1. Si0.5Ge0.5(100)-(2×1) at 1 ML H coverage (one H on each dimer atom), band of the antisymmetric deformation of CH3 bonded to N (11 modes per cell) at the reacting site after the step Si-H* + Hf(NMe2)4 → Si-Hf(NMe2)3* + HNMe2, simulation cell of 1.2 nm²: r2SCAN+rVV10 (remark: one random arrangement of the alloy; the product may have lower forms) intensity-weighted ⟨ν̃_harm⟩ 1478 1/cm, harmonic wavenumber ν̃ of the deuterated analogue (D instead of H) 1063 1/cm